Calculated properties

When Ti(OMe)4 adsorbed on bare RuAl(110) (molecular adsorption, coverage 1.00 nm⁻²) is calculated with rev-vdW-DF2, the shortest bond from adsorbate Ti to surface Ru is 2.40 Å.